First-principles data

| formula | system | method | remark | avg. bond distance for Be [angstrom] | shortest nearest-neighbour bond length at Be sites [angstrom] | effective coordination number of Be | maximum displacement d_max of Be from its ideal site [angstrom] | avg. bond distance for Mg [angstrom] | shortest nearest-neighbour bond length at Mg sites [angstrom] |
|---|---|---|---|---|---|---|---|---|---|
| rock-salt MgO with 4 Be for Mg in 16 formula units | one quasi-random cell, (111) film at +2% biaxial strain, space group P1 | r2SCAN+rVV10 | not checked against measurements; for one orientation of the dopants | 1.594 | 1.544 | 2.9 | 1.03 | 2.099 | 1.974 |